DFT results

We ran DFT-PBEsol on Pt4Pd intermetallic [C2/m] and found that its a-axis lattice constant is 9.170 Å, its length of lattice vector b is 2.763 Å, its c is 6.766 Å, its ρ is 19.74 g/cm³, its average nearest-neighbour interatomic distance is 2.744 Å and its lattice angle β of the conventional cell is 119.5 deg.
When ordered TlSe0.75S0.25 [Fmm2] is calculated with PET-OMat-S (machine-learned potential), the formation enthalpy is -0.27 eV/atom.
When neutral F in an interstitial position (F_i) in Nb2O5 (niobium pentoxide) [Pbam] (28 atoms/cell) is calculated with DFT-r2SCAN, the net spin magnetisation per cell is 1 Bohr magnetons and the maximum site-projected spin moment is 0.807 Bohr magnetons.
When the (0 0 1) facet of Na2LiNi3O6 (sodium lithium nickel oxide) [P-1] (d_slab = 18.6 Å) is calculated with DFT-PBE, the magnetic moment is 0.25 Bohr magnetons per atom.
When the (0001) facet of hcp indium [P6_3/mmc] (d_slab = 10.5 Å) is calculated with DFT (LDA), the mean density of states in a window of roughly ±0.2 eV centred on EF is 0.343 states/eV per atom.
We ran DFT-PBEsol on the (11-20) facet of As1 Ga1 In1 P1 [R3m] (d_slab = 6.2 Å) and found that its IP is 5.09 eV.
When HfPtS4 [P2/m] is calculated with PBE+D3(BJ) (remark: doubtful: the cell's symmetry or starting geometry may have kept it from a lower structure), the electron effective mass m* is 0.43 m_0.
When the (11-20) surface of AuCuSn2 [P-6m2] (4.2 Å film) is calculated with DFT-r2SCAN, the work function Φ is 4.48 eV.